Calculated properties

Fe6Si6H (space group #143)
functional: r2SCAN
calculated band gap: 0.00 eV

GdRu2Sb (space group Fm-3m)
functional: HSE06
calculated band gap: 0.23 eV

Sc3InO6 (space group #146)
functional: r2SCAN
calculated band gap: 4.64 eV

SrCaMg4BiSb3 (space group #11)
functional: HSE06
calculated band gap: 1.06 eV

CoNi (space group R-3m)
functional: r2SCAN
calculated band gap: 0.00 eV

ReRu2IrSi6 (space group #60)
functional: HSE06
calculated band gap: 0.80 eV

NaMgH3 (space group Pnma)
functional: HSE06
calculated band gap: 4.53 eV

LaGaN2 (space group #59)
functional: r2SCAN
calculated band gap: 0.48 eV